Simulation summary

Formula	Symmetry	Case	Functional	Remark	Result
zinc-blende CdS	No. 216	Gd-for-Cd substitution (Gd$_{\mathrm{Cd}}$), chemical potentials referenced to the elemental phases	DFT-HSE06	the guest's 4f shell is frozen; not checked against measurements	defect formation enthalpy with the Fermi energy at midgap -3.37 eV; thermodynamically stable charge state at E$_{F}$ = E$_{VBM}$ + E$_{g}$/2 1 e; formation energy (charge +1, Fermi level at VBM) -4.42 eV
an extra Zn atom in amorphous WO3	-	charge +2, mean over cells	DFT-r2SCAN	a learned potential made the glass	Q$_{Bader}$(Zn) at the initial minimum of the migration path 1.46 e; net spin moment at the start of migration 0.0 μ_B; distance between Zn and the closest neighboring atom in the initial configuration for migration 1.92 angstrom; elastic strain energy of the glass network at the start of migration 1.46 eV
gas-phase protolysis ScCp2Cl + CH3OH → Sc(CH3O)Cp2 + HCl	-	-	collision-limit rate theory on ωB97M-V//ωB97X-D3(BJ)	this method missed its lab check on rates; no saddle was found, and the real rate may be far lower	upper-bound log₁₀[k$_{∞}$(100 °C)/(cm³ molec⁻¹ s⁻¹)] -17.9; upper-bound log₁₀[k$_{∞}$(200 °C)/(cm³ molec⁻¹ s⁻¹)] -16.3; upper-bound log₁₀[k$_{∞}$(300 °C)/(cm³ molec⁻¹ s⁻¹)] -15.3; upper-bound log₁₀[k$_{∞}$(400 °C)/(cm³ molec⁻¹ s⁻¹)] -14.6
Ta2N	P-3m1	free-standing 0.79 nm diameter [0001] nanowire, 18 atoms per repeat, as Ta12N6	RPBE on rescaled r2SCAN geometries	not checked against measurements	per-atom excess energy E$_{exc}$ vs. bulk (0 K) 1.149 eV per atom; excess energy normalized by the nominal surface area at 0 K 2.68 J/m²
trimethyl(methylcyclopentadienyl)platinum(IV) on the clean Ta(110) surface	-	0.81 intact molecules per nm²	rev-vdW-DF2	the same calculation in r2SCAN+rVV10 missed its lab check; partly dissociated, with a bond stretched by over 18%; at best metastable, as a reacted form is lower in r2SCAN+rVV10	adsorption energy, defined as E(adsorbate/surface) − E(surface) − E(free adsorbate) -2.39 eV
reaction Mo(N(CH3)2)4* → Mo(CH3NCH2)(N(CH3)2)3* + H* on Si-terminated tetragonal MoSi2(112) precovered with 3.6 N(CH3)2 per nm²	-	in-plane cell area 1.65 nm²	harmonic transition-state theory on RPBE//rev-vdW-DF2	may be too fast, as any rise to the separated fragments isn't counted	decadic logarithm of the reactive sticking coefficient at 300 °C in the absence of blocking by the layer -25.4
H in place of one Si atom in the top plane of the Si-terminated IrSi(011) surface	-	axes b < a < c, H sits at the side of the vacancy, whose formation is included	r2SCAN+rVV10 on rescaled rev-vdW-DF2 geometries	the same calculation in rev-vdW-DF2 missed its lab check on pure metals; reference state: a whole plane shifted sideways, so it may depend on the slab's size	segregation energy E$_{seg}$ with respect to the same type of site at a depth of 4.5 Å (negative if this site is favoured) -1.14 eV
Si(100)-(2×1), with one OH and one H on each dimer, and every OH on the same side of the row	-	band of the N-C stretch of CH3 bonded to N (mixed with the N-C stretch of CH2 bonded to C and N; C-C stretch of CH3 bonded to C; the higher in wavenumber of 2 such; one mode per cell) at the reacting site after the step O-H* + Hf(NEtMe)4 → O-Hf(NEtMe)3* + HNEtMe, 1.2 nm² cell	r2SCAN+rVV10	the product may have lower forms	bond length averaged over the stretching bonds 1.455 angstrom; interatomic force constant along the bond axis, from the Cartesian Hessian 19.1 eV/Å²; relative contribution of the named vibration to the band 39 %
I transfer from adsorbed SiI$_{2}$N(CH$_{3}$)$_{2}$ to the Si/Ti-terminated C54-TiSi$_{2}$(131) surface (unit cell with a < b < c) to give SiIN(CH$_{3}$)$_{2}$* and I*	-	-	harmonic transition-state theory on rev-vdW-DF2	this method missed its lab check on barriers; a bond is so stretched that an adsorbate may be little more than its pieces; no saddle was found on the path	log₁₀(k_−1/s⁻¹), reverse step, per site with θ = 1 for each reacting adsorbate, T = 300 °C 1.6
Mn on free-standing 1L h-BN with a V_B under +4% biaxial strain (tensile)	-	-	r2SCAN+rVV10	not checked against measurements; leaving the opening costs more	penetration barrier through the sheet from the landing site 0.18 eV
the reaction Ni(iPr-dad)* → Ni* + iPr-dad* on Al-terminated NiAl(100)	-	iPr-dad: 1,4-diisopropyl-1,4-diazabutadiene	RPBE//rev-vdW-DF2	the saddle has no imaginary mode on a rigid slab; the barrier may be too low, as DFT didn't follow the whole path; an earlier saddle may be higher	forward activation barrier from the adsorbed reactant 0.84 eV
aqueous cleavage of the Si-O bond of SiF3-OAl(OH)3⁻ (a cluster model of a silicate of Al) by water (helped by H3PO4)	-	plus 3 explicit H2O, etchant conc. 1 M, proceeding associatively	ωB97M-V/SMD//B3LYP-D4	this method missed its lab check; includes the metal's uptake of water; the metal may hold too few waters; forms with a further bridge, which can be much lower, were left out	ΔG(separated reactants → reactant complex) at 25 °C -0.7 kJ/mol; ΔG at 25 °C from the separated reactants to the first transition state (Si–O bond formation with hydrogen transfer) 24.1 kJ/mol; relative free energy ΔG of the adduct IM1 at 25 °C (separated reactants taken as zero) -4.7 kJ/mol; G(TS2, 2 H transfers) − G(separated reactants) at 25 °C 4.9 kJ/mol; Gibbs free energy of the second intermediate (adduct) relative to the separated reactants at 25 °C -1.6 kJ/mol; relative Gibbs energy of the third transition state (Si-O bond formation, 25 °C, separated reactants = 0) 25.2 kJ/mol
A-La$_{2}$O$_{3}$	-	F–Si defect pair (F$_{\mathrm{O}}$–Si$_{\mathrm{La}}$), charge 0, on the O site with 4 La at 2.37 to 2.45 Å, atom: O with 1 Si at 1.72 Å and 3 La at 2.51 to 2.75 Å, 1.7 Å from the defect	HSE06 ΔSCF on r2SCAN geometries	such values missed their lab check	ΔE$_{B}$(O 1s) relative to the same site in the perfect lattice 0.67 eV; O 1s core-level shift with respect to the site-averaged pristine bulk value 0.80 eV
amorphous In-Ga mixed oxide with a molar In-to-Ga ratio of 3:1	-	O atom (bonded to 2 In and 2 Ga; 3.99 Å from the defect) at interstitial H (charge -1; as a hydroxyl; nearest metals In at 2.4 Å, Ga at 2.6 Å, In at 2.6 Å, In at 2.7 Å and In at 2.8 Å)	DFT-r2SCAN	such values missed their lab check; a learned potential made the glass; it may ionize in a larger cell; metals trap two of the electrons, and in HSE06 such forms are almost never as stable as charge +1	C_Q(¹⁷O) -2.83 MHz; quadrupolar asymmetry 0.63
In-Ga-Zn oxide (amorphous, 1:1:2 metal atomic ratio)	-	Zn atom (bonded to 4 O; 3.67 Å from the defect) at an O vacancy (charge 0; the missing O was bonded to 2 In and 1 Ga; nearest metals Ga at 1.5 Å, In at 1.7 Å, In at 2.2 Å, Ga at 3.3 Å and Ga at 3.5 Å)	DFT-r2SCAN	such values missed their lab check; a learned potential made the glass	nuclear quadrupole coupling constant C_Q of ⁶⁷Zn 22.6 MHz; quadrupolar asymmetry 0.89
m-Hf$_{0.5}$Zr$_{0.5}$O$_{2}$ (-111) slab in vacuum (P21/c, 6 cation layers)	-	Hf and Zr in alternate planes, 2×1 cell, bare, doped with 2 Y for Hf and 1 O vacancy per 88 Å² cell, dopants in the outermost cation layer	LDA on r2SCAN+rVV10 geometries	not checked against measurements	energy of solution of cubic bixbyite Y$_{2}$O$_{3}$ with formation of monoclinic HfO$_{2}$ -0.488 eV per Y; vacuum-level offset of the doped film minus that of the undoped film (dopant-side face relative to the opposite face) -0.51 eV